yttrium copper silicide YCuSi$_{3}$ (space group P2/m) / r²SCAN / calculated band-gap energy: 0.00 eV
RhPt2Ni2Al5, (110) film, about 8 Å thick (on the ordered crystal's own axes), with Co for the outermost Pt / HSE / calculated band-gap energy: 0.00 eV
strontium tin fluoride SrSnF$_{6}$ (space group Fm-3m), (0 0 1) facet, 8.7 Å slab / SCAN+rVV10 / calculated band-gap energy: 6.21 eV
zirconium titanium arsenide ZrTiAs$_{2}$ (space group P-3m1), (11-20) facet, 7.4 Å slab / HSE / calculated band-gap energy: 0.00 eV
TiPt$_{4}$ intermetallic (space group Imma) / HSE / calculated band-gap energy: 0.00 eV
Ti$_{3}$AsSe$_{3}$ (space group P6$_{3}$/m) / HSEsol / calculated band-gap energy: 0.00 eV
Ag$_{6}$Cu intermetallic (space group R-3), (11-20) facet, 11.2 Å slab / vdW-DF2 / calculated band-gap energy: 0.00 eV
Rh$_{3}$Cu intermetallic (space group R-3m), (10-10) facet, 7.7 Å slab / HSE / calculated band-gap energy: 0.00 eV
LaNi2Al5 (space group Immm), (010) surface, 10.5 Å film / HSE12s+SOC / calculated band-gap energy: 0.00 eV
Ti$_{4}$W$_{4}$Co$_{4}$Ni$_{3}$Pt (space group Immm) / GGA-PBEsol / calculated band-gap energy: 0.00 eV
Co4GaSe8 (space group F-43m), (001) surface, 5.0 Å film / HSE / calculated band-gap energy: 0.00 eV
SrGaSiH (space group P3m1), (11-20) facet, 4.2 Å slab / HSE / calculated band-gap energy: 1.11 eV
ReOF$_{2}$ (space group C2/m) / HSE / calculated band-gap energy: 0.00 eV
WMo$_{9}$ intermetallic (space group P4/mmm) / SG4 / calculated band-gap energy: 0.00 eV
Co3Pt4Ni (space group I4/mmm), (100) surface, 5.7 Å film / HSE / calculated band-gap energy: 0.00 eV
TaCo$_{6}$Al$_{5}$ intermetallic (space group Cmmm), (0 1 0) facet, 12.2 Å slab / HSE / calculated band-gap energy: 0.00 eV